Computed values

γ-P3N5 (Imm2) by DFT-HSE06 → computed band gap 4.15 eV [experimental value: P3N5 (amorphous): optical gap = 5.1 eV (film, approximate value)]
ordered Cd0.5Zn0.5O (Cm), (010) facet, 6.8 Å thick film by DFT-PBEsol → surface energy 0.85 J/m²
CuGaTe2 (R3m), Pb substituting for Cu, 1 in 7 by DFT-r2SCAN → density of states within about 0.4 eV of the Fermi level 0.225 states/eV per atom
Ni2Ir3 (C2/m) by DFT (LDA) → density of states within about 0.2 eV of the Fermi level 1.367 states/eV per atom